| crystal | case | theory | remark | result |
|---|---|---|---|---|
| oxygen-deficient layered hexagonal ZnO (no buckling allowed) with Li at a cation fraction of 4.17% compensated by vacancies at 2.08% of the oxygen positions | stress-free, one quasi-random Zn46Li2O47 cell | PBEsol | not checked against measurements | lattice constant a 3.420 Å; lattice constant c 4.450 Å |
| perovskite-type SrTiO3 in which calcium replaces 2 of the strontium atoms and zirconium replaces 2 of the titanium atoms in 8 formula units | one quasi-random cell, stress-free, space group P1, pseudocubic axes a ≤ b ≤ c | LDA | not checked against measurements | lattice constant a 3.879 Å; lattice constant b 3.882 Å; lattice constant c 3.912 Å; volume per formula unit 58.91 Å³ |